DFT results

| formula | system | method | remark | highest phonon wavenumber at q = 0 (without LO–TO splitting) [cm⁻¹] |
|---|---|---|---|---|
| cubic tungstic oxide | under biaxial strain of +1.5% in the (110) plane | DFT (PBEsol) | without LO-TO splitting | 568 |